DFT results

aqueous [Co(H₃SiO₄)(H₂O)₅]⁺ ion, octahedral, quartet, ligand bound by 1 O, protonated at O ×3; ligand, in any protonation state: silicate by ωB97M-V/SMD//B3LYP-D4 with no outer waters → Co-O(ligand) bond order (Wiberg) 0.25, lowest Wiberg index between cobalt and an aqua ligand 0.14, highest WBI among the Co–H2O bonds 0.15